C (Fd-3m) by GGA-PBEsol => calculated E_g 4.02 eV [experiment: band gap 5.5 eV (diamond, 298 K)]
ZnTe by GW (G0W0 from PBE) => calculated E_g 2.26 eV [experiment: band gap 2.26 eV (298 K)]